Computed values

crystal, functional, transition-state Si–I bond length for the bond being broken [angstrom], magnitude of the TS imaginary frequency with the slab atoms held fixed [cm⁻¹], net charge on the adsorbate at the saddle point (Bader partitioning) [e], zero-point energy correction to the forward activation energy [eV]
"SiI₂CH₃(ads) → SiICH₃(ads) + I(ads) on TiSi(210) (Si termination, b < c < a setting)", rev-vdW-DF2, 3.19, 85, -0.68, -0.01
"I atom transfer from adsorbed SiI₃ to the Si-terminated CoSi₂(111) surface, leaving SiI₂*", rev-vdW-DF2, 2.71, 21, -0.08, -0.01